Simulation summary

Q: What does HSE06 on r²SCAN geometries give for a Ga atom (bonded to 5 O; to 4 O without the defect; 3.38 Å from the defect) at interstitial H (charge -1; as H on metal; nearest metals In at 1.7 Å, Zn at 3.2 Å, Ga at 3.4 Å, Ga at 3.7 Å and Zn at 3.8 Å) in underdense amorphous InGaZnO4 of density 4.75 g/cm³ (remark: such values missed their lab check; a learned potential made the glass; usually not the lowest form at this charge)?
A: The C_Q(⁷¹Ga) is 30.7 MHz.